Computed values

r²SCAN+rVV10 predicts that the SnIn2MgN4 (010) surface (space group Pmn2_1, No. 31) (remark: on (010), O next to In, H to N) has a dissociative chemisorption energy of H2O with neighbouring fragments, using the run's exchange-correlation functional of -2.39 eV.